First-principles data

DFT-r2SCAN gives ThSn$_6$Ru$_4$Te$_6$ in R$\bar{3}$ a r2SCAN electronic dielectric constant of 22.42.
DFT-r2SCAN gives the (110) surface of HfNiSn half-Heusler (no spin) an E$_{surf}$ of 2.11 J/m².
r2SCAN+rVV10 gives Na2AgSb in Cmcm an incompressibility of 28 GPa.
DFT-r2SCAN gives the (101) surface of Sr$_2$LaAlO$_5$ in P2$_1$/c an E$_{vac}$ − E$_{VBM}$ of 4.98 eV.
a learned potential, on a structure that the potential relaxed and DFT didn't gives Li$_4$Cd$_2$GeTe$_2$ in P$\bar{3}$m1 a volume of the MLFF-optimized structure without DFT optimization of 22.57 Å³ per atom, an E$_f$ (MLIP energy and geometry, not DFT-relaxed) of -0.703 eV per atom and an energy relative to competing phases from a machine-learning potential, on a geometry optimized with the potential but not with DFT of 106 meV per atom.
DFT-r2SCAN gives ScMnPt$_2$ in P4/mmm a largest site-resolved magnetic moment of 4.01 μ_B, a magnetization of 0.00 T, a spin polarization ratio at the Fermi energy (absolute value) of 0.00 % and a lowest energy among non-FM spin configurations, referenced to FM of -91 meV per magnetic atom.
r2SCANh gives SrAg$_2$SiS$_4$ in I222 a magnetic moment per atom of 0.00 μ_B/atom.
DFT-PBEsol gives RhPt in P2/m a D$_{calc}$ of 17.31 g/cc, a decomposition energy (negative if stable) of 44 meV per atom and a density of states at the Fermi level of 1.70 per eV per atom.